First-principles data

ωB97M-V//ωB97X-D3(BJ) predicts that the polar dissociation of an isolated Hf(SiH₃)Cl₃ molecule to Hf(SiH₃)Cl₂⁺ and Cl⁻ by electron impact (remark: not checked against measurements) has an E_th (thermochemical, 0 K) of 9.17 eV.
LAK on r2SCAN geometries gives an In atom (bonded to 5 O; 2.64 Å from the defect) at interstitial H (charge +1; as a hydroxyl; nearest metals In at 2.6 Å, In at 2.6 Å, In at 2.7 Å, In at 2.8 Å and In at 2.8 Å) in amorphous In-Zn oxide (In:Zn = 1:1) (remark: such values missed their lab check, which had only other elements; a learned potential made the glass; includes a lasting rearrangement of the glass) a quadrupole coupling constant C_Q of ¹¹⁵In of -181 MHz.
HSE06 (partly with r2SCAN force constants) + T-matrix and Boltzmann transport gives substitutional Sr on the Mg site (SrMg) in cubic MgO (#225) (neutral charge state, defect density 1×10²⁰ cm⁻³) (remark: the same calculation in r2SCAN missed its lab check) a κ_L (300 K, boundary MFP 20 nm) of 16.0 W/(m·K), a κ_L (300 K, boundary MFP 100 nm) of 24.0 W/(m·K) and a κ_L (300 K, boundary MFP 1000 nm) of 31.8 W/(m·K).
HSE06 predicts that the complex formed by a missing N atom and substitutional Mg on the Si site (VN–MgSi) in β-Si₃N₄ (#176) (charge 0, spin 1/2, on the N site with 3 Si at a mean 1.73 Å, about Cs symmetry, nucleus: Si with 3 N at 1.69 Å, 3.42 Å from the atom with the most spin) (remark: this charge is never the stable one; the isotropic part lacks core polarization) has an A_iso(²⁹Si) of -127 MHz and a silicon-29 dipolar hyperfine coupling constant (A∥ − A_iso)/2 of -18.5 MHz.
ωB97M-V//ωB97X-D3(BJ) predicts that the gas-phase reaction Pt(CO)₂(PH₃)⁻ → Pt(CO)(PH₃)⁻ + CO (remark: not checked against measurements) has a fragmentation energy at 0 K of 1.51 eV.
r2SCAN+rVV10 gives the ligand transfer F* + Hacac → acac* + HF, which hands acac to a top Ga atom (originally bonded to 5 F) on fivefold-coordinated site on GaF₃(01-12) (2.01 nm² supercell) (remark: not checked against measurements) an energy of adsorption before the reaction step (negative if bound) of -2.27 eV, a reaction energy from the separated reactants to the separated products of -1.12 eV and a ΔE_rxn (separated reactants → separated products, lowest-energy surface configuration found) of -1.24 eV.
HSE06 gives interstitial Mo in HfO2 (Pca21) (remark: a lower state may be missing; this method missed its lab check on levels) a zero-phonon line energy E_ZPL for capture of a hole by the defect with charge +1 of 3.43 eV, a Franck–Condon relaxation energy on hole trapping by the +1 charge state of 0.90 eV, a mean phonon energy ħω for hole capture at q = +1 of 57 meV, a classical barrier height E_b for nonradiative h⁺ capture at q = +1 of 1.78 eV, a peak emission energy E_em for hole capture at charge +1 (if radiative) of 2.53 eV and an emission bandwidth at 300 K for hole capture by a center of charge +1 of 0.60 eV.
transition-state theory on HSE06-D3(BJ)//r2SCAN+rVV10 gives the reaction O-H* + SiMe3(NMe2) → O-SiMe3* + HNMe2 (SiMe3(NMe2) = (dimethylamino)trimethylsilane) on amorphous WO3 with 4.1 OH per nm² (a model of tungsten's native oxide) (1.46 nm² cell, gas at 10 Pa) (remark: r2SCAN+rVV10 missed its lab check on sticking probabilities; a higher saddle may lie on the way; a lower path may exist; no saddle was found; one patch of a glass that a learned potential made; with estimated vibrations) a log10 of the reactive sticking probability at 250 °C of 0.0.
DD-PBE0 predicts that nitrogen substituting for oxygen in amorphous indium gallium zinc oxide (In:Ga:Zn = 10:1:1) (site: O, original coordination: 4 In (2.11, 2.18, 2.20, 2.44 Å)) (remark: a learned potential made the glass; not checked against measurements, and a related check on crystals missed; a single hole may be bound too weakly; one site in one model) has an effective Hubbard correlation energy U of the defect of -0.55 eV.
RPBE gives the Zr adatom on Al-terminated D023 Al3Zr(103) (unreconstructed surface, lowest-energy termination) (remark: the same calculation in r2SCAN missed its lab check on pure metals' adatoms; its lowest form is Zr on Al's site plus Al adatom; a lower form of the defect may exist; uses lower magnetic states in which it wasn't relaxed; this ideal face wouldn't be stable in equilibrium) a hopping barrier along [010] of 1.13 eV, a diffusion activation energy Q = E_f + E_m along [010], stoichiometric crystal at 300 °C of 2.02 eV and a transition-state energy relative to the unreconstructed defect for migration along [010] of 1.09 eV.
r2SCAN+rVV10//rev-vdW-DF2 gives the reaction SiClN(C(CH3)(NCH3))(CH3)* → Me-amd* + SiCl* on Sc/Si-terminated ScSi(010) (axes c < a < b) (Me-amd: N,N'-dimethylacetamidinate) (remark: not checked against measurements; the program warned about an electronic state; a bond is so stretched that an adsorbate may be little more than its pieces) a reaction energy with each species adsorbed separately of -1.14 eV.
r2SCAN+rVV10 predicts that TaCl5 adsorbed on a full inhibitor layer of (dimethylamino)trimethylsilane (bound by SiMe3(NMe2) → SiC5H14N* + ½ H2; 2.0 per nm²) on pristine Mo(110) (surface cell area 1.54 nm²) has a shortest Cl–Mo distance between the molecule and the surface (Cl in the molecule, Mo in the surface) of 2.57 angstrom, a precursor Ta height relative to the top of the undisturbed layer (highest heavy atom) of 0.1 angstrom and a net charge of the adsorbed molecule by Bader charge analysis of -0.86 e.